Simulation summary

1. La2Pd4ZnAl3 in C222: HSE06 (remark: doubtful: it relaxed to a cell whose proportions differ from the given one's by over 8%) density of states within about 0.4 eV of the Fermi level 0.462 states/eV per atom
2. CaCu2Zr in #123: r2SCAN+SOC density of states within about 0.4 eV of the Fermi level 0.767 states/eV per atom
3. ordered Mg3Ga0.5Al0.5 in #123, Ga_Al^{0} center, 64-atom cell: vdW-DF-cx (remark: doubtful) density of states within about 0.4 eV of the Fermi level 0.378 states/eV per atom
4. Al2Ga2N3P in #160, Ge_Al center (3-fold site), 1 in 8: HSE06 density of states within about 0.4 eV of the Fermi level 0.099 states/eV per atom
5. CCrGaTa in #164: r2SCAN density of states within about 0.4 eV of the Fermi level 0.607 states/eV per atom
6. B2 RuTi, Rh_Ru center, 1 in 16: PBEsol density of states within about 0.4 eV of the Fermi level 0.370 states/eV per atom
7. Sc4PS4 in I4/m: TASK density of states within about 0.4 eV of the Fermi level 0.300 states/eV per atom
8. TiHfCN in P4mm, V substituting for Ti (next to 5 C and 1 N), 1 in 12: r2SCAN density of states within about 0.4 eV of the Fermi level 0.292 states/eV per atom
9. Cu3La2PdSn4 in #21: optB88-vdW density of states within about 0.4 eV of the Fermi level 0.433 states/eV per atom
10. Ag2HgGeS2Te2 in Fmm2, Br substituting for Te, 1 in 8: HSEsol density of states within about 0.4 eV of the Fermi level 0.141 states/eV per atom
11. Cs2F5NaNbO in #107, V_F^{0} center (next to 1 Na and 1 Nb), 30-atom cell: HSE06 (remark: doubtful: the average over energy may be far from the value at the Fermi level itself, and can even change the other way) density of states within about 0.4 eV of the Fermi level 0.286 states/eV per atom
12. Hf3Mo2Pd in Cmmm, neutral Hf vacancy (14-fold site), 24-atom cell: r2SCAN+D3(BJ)-ATM density of states within about 0.4 eV of the Fermi level 0.866 states/eV per atom
13. Hf4AlC2Te in P-6m2, neutral Hf vacancy (site 1 of 2), 32-atom cell: revTPSS density of states within about 0.4 eV of the Fermi level 0.318 states/eV per atom
14. AgPdY2 in #225, Au_Ag center, 1 in 8: HSE06 density of states within about 0.4 eV of the Fermi level 0.560 states/eV per atom
15. PtTeSe4 in C2/m, P substituting for Se (2-fold site), 1 in 24: r2SCAN+D3(BJ) density of states within about 0.4 eV of the Fermi level 0.338 states/eV per atom
16. CaSnZn in #216, V_Zn^{0} center, 24-atom cell: PBEsol density of states within about 0.4 eV of the Fermi level 0.269 states/eV per atom
17. Ge3Ta2Zr3 in #193, Nb_Zr center, 1 in 12: HSE06 density of states within about 0.4 eV of the Fermi level 0.439 states/eV per atom
18. AlPd6Ta in #123, Ta_Al^{0} center, 32-atom cell: PBEsol density of states within about 0.4 eV of the Fermi level 0.522 states/eV per atom
19. Cr4W in #87, O_i^{0} center, 25-atom cell: LDA density of states within about 0.4 eV of the Fermi level 0.918 states/eV per atom
20. Ir3S8 in #148, Se_S center (4-fold site), 1 in 24: r2SCAN density of states within about 0.4 eV of the Fermi level 0.250 states/eV per atom
21. Fe4ScSi2 in #136, Si_Fe^{0} center, 28-atom cell: PBEsol (remark: doubtful) density of states within about 0.4 eV of the Fermi level 0.800 states/eV per atom, spin polarisation near the Fermi level -7.13 %, net spin moment of the cell 13.56 μB, largest spin moment on one atom 1.418 μB
22. AgAs2BaCu in #129: PBEsol density of states within about 0.4 eV of the Fermi level 0.375 states/eV per atom
23. In2Mg6Pt in #157, Ag_In center, 1 in 12: r2SCAN density of states within about 0.4 eV of the Fermi level 0.329 states/eV per atom
24. AuFe2Hf5 in #140, Zr_Hf center (14-fold site), 1 in 20: r2SCAN density of states within about 0.4 eV of the Fermi level 0.794 states/eV per atom
25. Ba3Ca8Sr3 in #2, Ba_Ca^{0} center (next to 4 Ba, 6 Ca and 2 Sr), 28-atom cell: HSE06 density of states within about 0.4 eV of the Fermi level 1.046 states/eV per atom
26. Ni11SiY in #12, Si_Ni^{0} center (next to 12 Ni, 1 Si and 1 Y), 26-atom cell: HSEsol density of states within about 0.4 eV of the Fermi level 0.296 states/eV per atom, spin polarisation near the Fermi level -7.52 %, net spin moment of the cell 13.06 μB, largest spin moment on one atom 0.972 μB
27. CHf6N7Zr2 in #47, B_N center (site 5 of 5), 1 in 14: HSE06 density of states within about 0.4 eV of the Fermi level 0.207 states/eV per atom
28. NbSe5Te3W3 in #156, Li_i^{0} center, 36-atom cell: HSEsol density of states within about 0.4 eV of the Fermi level 0.233 states/eV per atom
29. La2Pt3Zn2 in #11: HSE03 density of states within about 0.4 eV of the Fermi level 0.450 states/eV per atom
30. C6Si5W in #25: r2SCAN+SOC density of states within about 0.4 eV of the Fermi level 0.179 states/eV per atom
31. CoHf3Sb2Zr3 in #189, Sc_Hf center, 16.7% Sc: PBEsol density of states within about 0.4 eV of the Fermi level 0.867 states/eV per atom
32. Ag4Cu in #12, N_i^{0} center, 30-atom cell: optB88-vdW density of states within about 0.4 eV of the Fermi level 0.271 states/eV per atom